At the LDA level, a nanosheet of As1 Sn1 Te3 (R3m) (number of layers: 3) shows a N(E) within ~0.2 eV of E$_{F}$ of 0.481 states/eV per atom.
At the r2SCAN level, a (110) film of CaLa (about 10 Å thick ({100} on the underlying cubic axes), with Ba for the outermost Ca) shows a N(E) within ~0.2 eV of E$_{F}$ of 1.495 states/eV per atom.
According to r2SCAN, the (110) surface of Ti2CrCo (Fm-3m) (6.3 Å film) (remark: doubtful) has a N(E) within ~0.2 eV of E$_{F}$ of 0.747 states/eV per atom, a spin polarization P close to the Fermi level of -6.05 % and a maximum spin magnetic moment on a single atom of 3.542 Bohr magnetons.
According to HISS, Nb2FePd (P4/mmm) has a N(E) within ~0.2 eV of E$_{F}$ of 0.780 states/eV per atom and an average Fermi velocity of 3.840 10⁵ m/s.
At the HSE06 level, the Hf2 Si1 Zn1(100) surface (P2$_{1}$/m) (9.9 Å slab) shows a N(E) within ~0.2 eV of E$_{F}$ of 0.586 states/eV per atom.
At the r2SCAN level, the (100) surface of Pd4Au3Sn (I4/mmm) (8.4 Å film) (remark: doubtful) shows a N(E) within ~0.2 eV of E$_{F}$ of 0.353 states/eV per atom.
At the r2SCAN+SOC level, the (110) surface of ScHf4Rh5 (P4/mmm) (9.2 Å film) shows a N(E) within ~0.2 eV of E$_{F}$ of 0.534 states/eV per atom.
At the r2SCAN level, NbW2Mo (Fm-3m) shows a N(E) within ~0.2 eV of E$_{F}$ of 0.377 states/eV per atom and an average Fermi velocity of 8.045 10⁵ m/s.
According to HSEsol, a (100) thin film of Nb1 Pd1 (thickness ≈ 9 Å, indices referred to the ordered cell, Ta substituted for the outermost Nb) has a N(E) within ~0.2 eV of E$_{F}$ of 0.760 states/eV per atom.
According to AM05, the Al1 Sc2 Zn2(100) surface (P4/mbm) (13.4 Å slab) has a N(E) within ~0.2 eV of E$_{F}$ of 0.791 states/eV per atom.
According to HSE06, the Al6 Sc2 Y1(10$\bar{1}$0) surface (P6/mmm) (6.7 Å slab) (remark: doubtful) has a N(E) within ~0.2 eV of E$_{F}$ of 0.490 states/eV per atom.
At the HSE06 level, a (001) thin film of As2 Hf1 Ni1 (approximately 13 Å thick, indexed in the unit cell of the ordered structure) shows a N(E) within ~0.2 eV of E$_{F}$ of 0.310 states/eV per atom.
At the r2SCAN level, the Ge2 La1 Pd1(001) surface (Cmcm) (4.4 Å slab) shows a N(E) within ~0.2 eV of E$_{F}$ of 0.792 states/eV per atom.
At the r2SCAN level, the Ni1 Pd2 Te2(010) surface (Ibam) (11.3 Å slab) shows a N(E) within ~0.2 eV of E$_{F}$ of 0.501 states/eV per atom.
According to r2SCAN+SOC, a nanosheet of Mo3 S10 Ta2 (Cm) (number of layers: 2) has a N(E) within ~0.2 eV of E$_{F}$ of 0.302 states/eV per atom.
At the HSE06 level, Al1 Co1 Fe2 (F$\bar{4}$3m) shows a N(E) within ~0.2 eV of E$_{F}$ of 0.509 states/eV per atom, a spin polarization P close to the Fermi level of -52.95 % and a maximum spin magnetic moment on a single atom of 2.949 Bohr magnetons.
According to PBEsol, the (001) surface of Ba2InO4 (I4/mmm) (19.8 Å film) has a N(E) within ~0.2 eV of E$_{F}$ of 1.212 states/eV per atom.
At the PBEsol level, the (10-10) surface of ScPd2Sn (P63/mmc) (7.7 Å film) shows a N(E) within ~0.2 eV of E$_{F}$ of 0.716 states/eV per atom.
According to r2SCAN, the Co2 Fe2 Mn1(001) surface (Fmmm) (9.9 Å slab) has a N(E) within ~0.2 eV of E$_{F}$ of 0.577 states/eV per atom, a spin polarization P close to the Fermi level of -49.22 % and a maximum spin magnetic moment on a single atom of 3.546 Bohr magnetons.
At the HSE12s level, the Al1 Au6 Pd2(110) surface (C2/m) (5.8 Å slab) (remark: doubtful) shows a N(E) within ~0.2 eV of E$_{F}$ of 0.228 states/eV per atom.
According to HSE06, Al1 Mn1 Si1 (P4/nmm) has a N(E) within ~0.2 eV of E$_{F}$ of 0.295 states/eV per atom, a spin polarization P close to the Fermi level of 26.68 % and a maximum spin magnetic moment on a single atom of 2.818 Bohr magnetons.
At the r2SCAN level, a (010) thin film of Bi1 Pd4 Pt1 (thickness ≈ 8 Å, indices referred to the ordered cell, Au substituted for the outermost Pd) shows a N(E) within ~0.2 eV of E$_{F}$ of 0.566 states/eV per atom.
At the LDA level, the Ba1 Pb3(0001) surface (R$\bar{3}$m) (14.3 Å slab) shows a N(E) within ~0.2 eV of E$_{F}$ of 0.510 states/eV per atom.
According to PBEsol, the Al1 Ni1 Rh1 Y2(100) surface (Imm2) (6.2 Å slab) has a N(E) within ~0.2 eV of E$_{F}$ of 0.711 states/eV per atom.
According to LDA, a (001) film of WMoIrAg (about 10 Å thick (on the ordered crystal's own axes), with Ru for the outermost Mo) has a N(E) within ~0.2 eV of E$_{F}$ of 1.153 states/eV per atom.
At the vdW-DF-cx level, the Co1 Hf1 Si3(100) surface (Cmmm) (5.7 Å slab) shows a N(E) within ~0.2 eV of E$_{F}$ of 0.696 states/eV per atom.
According to LDA, the Cu3 Ni3 Ti2(10$\bar{1}$0) surface (R32) (3.9 Å slab) has a N(E) within ~0.2 eV of E$_{F}$ of 0.776 states/eV per atom.
At the SOGGA level, the (110) surface of ZrRh5In4 (P4/mmm) (9.2 Å film) shows a N(E) within ~0.2 eV of E$_{F}$ of 0.462 states/eV per atom.
At the r2SCAN level, Fe1 Pd3 Ti4 (P4/mmm) shows a N(E) within ~0.2 eV of E$_{F}$ of 0.943 states/eV per atom.
At the HSE06 level, a (100) thin film of C1 Nb1 Ti2 (thickness ≈ 10 Å, indices referred to the ordered cell, Al substituted for the outermost Ti) shows a N(E) within ~0.2 eV of E$_{F}$ of 0.500 states/eV per atom.
At the r2SCAN-L level, the (100) surface of ScRu2P2 (I4/mmm) (7.9 Å film) shows a N(E) within ~0.2 eV of E$_{F}$ of 0.525 states/eV per atom.
At the SG4 level, the As1 Nb1 Ni1(001) surface (Pnma) (14.4 Å slab) shows a N(E) within ~0.2 eV of E$_{F}$ of 0.550 states/eV per atom.